[TM] CoPtNi2 (I-4m2) (remark: doubtful: it includes the strain energy of another functional's geometry): formation energy from the elements = -0.06 eV per atom
[PET-OMat-S (machine-learned potential)] Fe4Co3Mn (Pmmm) (remark: without LO-TO splitting): highest optical phonon frequency at Γ = 275 cm⁻¹
[EAM (force field)] tetragonal ZrPt5Cu2 (I4/mmm) (remark: without LO-TO splitting): highest optical phonon frequency at Γ = 213 cm⁻¹
[DFT (PBEsol)] triclinic AlGa4NP4 (P1), (001) biaxial strain, ε = -0.8% (remark: doubtful): conduction-band effective mass = 0.34 mₑ